Calculated properties

AuPd8Sn2(001) surface (space group Immm), 12.0 Å film | r2SCAN+rVV10 | work function: 4.9 eV
CrV8(100) surface (space group I4/mmm), 17.7 Å film | HSE | work function: 3.7 eV
Ca5GaZn4(101) surface (space group P4/mmm), 10.6 Å film | HSE | work function: 3.0 eV
AgInSn3(001) surface (space group C2/m), 11.6 Å film | GGA-PBEsol | work function: 4.1 eV
Ga3Mg2Ni, thin (010)-oriented layer, about 8 Å thick (on the ordered crystal's own axes) | r²SCAN | work function: 3.9 eV
NbO4Zr(110) surface (space group I4_1md), 4.8 Å film | DFT-LDA | work function: 4.0 eV
MoNb2Ti(110) surface (space group F-43m), 4.5 Å film | DFT-LDA | work function: 4.2 eV
CaGa2Pt2(100) surface (space group P4/nmm), 8.2 Å film | HSE | work function: 3.7 eV
Pd2TiZr, thin (110)-oriented layer, about 13 Å thick (on the ordered crystal's own axes), with Pt for the outermost Pd | HISS | work function: 3.9 eV
VRu3Ge2 (space group P4/mmm), (101) surface, 11.3 Å film | GGA-PBEsol | work function: 4.6 eV
Ni4InSb (space group Cmcm), (110) surface, 10.9 Å film | GGA-PBEsol | work function: 4.5 eV
BaGeRhSr(11-20) surface (space group R3m), 6.5 Å film | GGA-PBEsol | work function: 2.7 eV
Hf3Zr2S4Se6, Bi substituting for Hf (next to 6 Se) in a sheet, 1 in 6 | DFT-LDA | work function: 6.2 eV
GaGe2Ir(110) surface (space group Cmcm), 10.7 Å film | HSEsol | work function: 4.5 eV
CuGaZr(010) surface (space group Pnma), 6.2 Å film | GGA-PBEsol | work function: 4.4 eV
Rh5Zn(101) surface (space group P4/mmm), 13.1 Å film | EV93 | work function: 4.0 eV
Al2GdSi2(11-20) surface (space group P-3m1), 8.3 Å film | GGA-PBEsol | work function: 3.9 eV
FeTi4(100) surface (space group I4/m), 3.5 Å film | DFT-LDA | work function: 3.4 eV
TaGa2Al (space group I4/mmm), (100) surface, 15.2 Å film | GGA-PBEsol | work function: 4.3 eV
Hf3Mo2Pd(010) surface (space group Cmmm), 13.7 Å film | HSE | work function: 4.5 eV
InLaMgZn2(100) surface (space group I-4m2), 4.4 Å film | HSE12+SOC | work function: 3.4 eV
AlCu2Hf(10-10) surface (space group P6_3/mmc), 10.8 Å film | GGA-PBEsol | work function: 4.0 eV
NpOs2Si2(100) surface (space group I4/mmm), 6.2 Å film | GGA-PBEsol | work function: 4.4 eV
CInNbTa(11-20) surface (space group P-6m2), 6.3 Å film | GGA-PBEsol | work function: 3.9 eV
PdTa2Te6 (space group C2/m), two-dimensional structure, 1 layer | HSE | work function: 4.8 eV
AlAu5(10-10) surface (space group P-62m), 8.6 Å film | HSE12s (remark: doubtful: the k-mesh, or the interpolation on it, may be too coarse) | work function: 4.9 eV
AgW(100) surface (space group Cmme), 4.7 Å film | GGA-PBEsol | work function: 4.3 eV
Ba3Ge2Zn4(110) surface (space group C2/m), 16.5 Å film | r²SCAN | work function: 3.1 eV
Ta10W (space group C2/m), (100) surface, 5.8 Å film | r²SCAN | work function: 3.6 eV
BaYCo4P4 (space group P4/mmm), (101) surface, 14.1 Å film | HSE | work function: 4.5 eV
Ga2In4Sr3(010) surface (space group C2/m), 7.3 Å film | GGA-PBEsol | work function: 3.5 eV
As2BaIrRu, thin (100)-oriented layer, about 8 Å thick, with Rh for the outermost Ru | r²SCAN | work function: 4.0 eV